DFT results

Q: What does PBEsol (partly with r²SCAN force constants) + T-matrix and Boltzmann transport give for a gallium-for-carbon substitution in 4H-CSi (P6<sub>3</sub>mc) (4H polytype, C(h) site, neutral charge state, 1 unpaired electron, defect concentration 1×10²⁰ cm⁻³) (remark: the same calculation in r2SCAN missed its lab check; leaves out scattering by the defect's spin or reorientation; rough, as its electronic state depends on the k-points; sensitive to a small gap between the defect's levels)?
A: The lattice thermal conductivity perpendicular to the c axis at 300 K is 124 W/mK and the lattice thermal conductivity along the c axis at 300 K is 123 W/mK.